DFT results

When interstitial Fe in diamond cubic Si in Fd-3m (charge 0, spin 1, about Td symmetry, nucleus: Si with 4 Si at 2.36 Å, 5.94 Å from the atom with the most spin, mean of 12 alike) is calculated with DFT-HSE06, the site spin magnetisation (Voronoi-cell integration) is 0.000 electrons. We ran r2SCAN+rVV10 on a bilayer of WSSe (Se-W-S from the bottom) on WSe2 with its upper layer shifted 7/12 of the cell's long diagonal from AbA AbA stacking (sites lettered from the bottom, anions in capitals, strained to a common lattice, AbA BcB is at 1/3) (remark: not checked against measurements) and found that its ΔE_tot w.r.t. AbA BcB stacking is 7.63 meV per unit cell, its vertical distance between the nearest atomic planes of adjacent layers is 3.364 Å and its out-of-plane potential difference (top minus bottom, in vacuum) is -675.5 mV.